Computed values

We ran HISS on the (0001) surface of PtNi2Sn4 (R-3m) (8.9 Å film) and found that its density of states within about 0.2 eV of the Fermi level is 0.418 states/eV per atom.
We ran GFN1-xTB (tight binding) on P at the C position (P_C) (site 1 of 2) in GeSiC (Cm, no. 8) (1 in 12) and found that its density of states within about 0.4 eV of the Fermi level is 0.129 states/eV per atom.
We ran AM05 on a (110)-oriented L21 Ni2MnIn surface (8.4 Å film) (remark: doubtful: it includes the strain energy of another functional's geometry) and found that its surface energy is 1.8 J/m².
When a neutral N interstitial in Pt3Cu (C2/m) (36-atom cell) is calculated with HSEsol, the density of states within about 0.4 eV of the Fermi level is 0.630 states/eV per atom.
When a (100)-oriented CsSrBi surface (P4/nmm, no. 129) (11.4 Å film) is calculated with LDA, the electron affinity is 2.6 eV.
When Bi at the Te position (Bi_Te) (5-fold site) in Fr2Te3 (Cc, no. 9) (1 in 18) is calculated with HSE06 (remark: doubtful: a missing or small moment may come from starting with too little spin, or none), the calculated gap between filled and empty levels is 0.000 eV.
When a neutral vacant Te site (Va_Te) (next to 1 Hf and 2 Nb) in a sheet of Hf2NbTe6 (27-atom cell, from the pure elements) is calculated with r2SCAN+D3(BJ)-ATM, the defect formation energy is 1.9 eV.
We ran PBEsol on Zn substituting for Mo in β-MoB2 (R-3m) (1 in 8) and found that its substitution energy is 3.0 eV.
We ran r2SCAN on La2YGa6 (R-3m) and found that its density of states within about 0.4 eV of the Fermi level is 0.440 states/eV per atom, its shear modulus (Hill average) is 57.44 GPa, its Young's modulus (Hill average) is 137.5 GPa, its energy of mixing from LaGa2 and YGa2 in the P6/mmm structure is 11.39 meV/atom, its Poisson's ratio (Hill average) is 0.197 and its longitudinal speed of sound in a polycrystal is 4.906 km/s.
When a (110)-oriented ScHfCoZn surface (P4mm, no. 99) (9.0 Å film) is calculated with PBEsol, the net moment is 0.0 μB per atom.
When a (11-20)-oriented Ti2Ru4PtAl3 surface (R3m, no. 160) (4.3 Å film) is calculated with PBEsol, the surface energy is 2.5 J/m².
When Ti10TaNbSb4 (I-42m, no. 121) is calculated with r2SCAN, the density of states within about 0.4 eV of the Fermi level is 1.299 states/eV per atom and the energy of mixing from Ti5TaSb2 and Ti5NbSb2 in the P-4m2 structure is -0.509 meV/atom.
When a (101)-oriented Ga8Sn surface (I4/mmm, no. 139) (8.0 Å film) is calculated with WC (remark: doubtful: it includes the strain energy of another functional's geometry), the surface energy is 0.5 J/m².
When CrFe3Co8 (Cm, no. 8) is calculated with MACE-MPA-0 (machine-learned potential) (remark: doubtful: the cell and its end members may not have kept one structure), the energy of mixing from CrCo2 and FeCo2 in the Cmcm structure is 8.707 meV/atom.
When Fe at the Ru position (Fe_Ru) (site 1 of 2) in TiTaRu2 (Cmmm, no. 65) (1 in 12) is calculated with SevenNet-0 (machine-learned potential), the substitution energy is 0.6 eV.
When Rb2Na2Cd2Te3Se (Pm, no. 6) is calculated with SevenNet-0 (machine-learned potential), the energy of formation is -0.9 eV per atom.
We ran r2SCAN on a (100)-oriented SrAgZn2In surface (Imm2, no. 44) (8.7 Å film) and found that its mean distance to the nearest neighbour is 2.743 Å, its distance between the film's outermost nuclei is 6.632 Å and its shortest distance between two atoms is 2.528 Å.
When V6AlFeN2 (Amm2, no. 38) is calculated with r2SCAN, the density of states within about 0.4 eV of the Fermi level is 0.815 states/eV per atom, the shear modulus (Hill average) is 84.03 GPa, the Young's modulus (Hill average) is 224.3 GPa, the highest zone-centre vibration of the computed cell is 631.1 cm⁻¹, the energy of mixing from V3FeN and V3AlN in the Cmcm structure is 10.49 meV/atom and the Poisson's ratio (Hill average) is 0.334.
When Ti6PtNiSi8 (Pm, no. 6) is calculated with OFR2, the density of states within about 0.4 eV of the Fermi level is 0.594 states/eV per atom.
When a neutral Sc vacancy in Sc2Co3Pt (P63/mmc) (36-atom cell) is calculated with PBEsol, the density of states within about 0.4 eV of the Fermi level is 1.039 states/eV per atom, the spin polarisation near the Fermi level is -29.59 %, the net spin moment of the cell is 16.15 μB and the largest spin moment on one atom is 1.145 μB.
When K at the La position (K_La) in MgLa2Rh3Ge4 (P-4m2, no. 115) (1 in 8) is calculated with PBEsol, the substitution energy is 3.1 eV.
When a (001)-oriented rock-salt gallium telluride surface (14.5 Å film) is calculated with PBEsol, the density of states within about 0.2 eV of the Fermi level is 0.463 states/eV per atom.
When the (100) facet of Co3B (tricobalt boride) (Pnma, no. 62) (10.2 Å film) is calculated with MACE-MPA-0 (machine-learned potential), the surface energy is 2.8 J/m².
We ran HSE12s on a (010)-oriented NbW3Mo6 surface (P21/m, no. 11) (4.4 Å film) and found that its work function is 4.5 eV.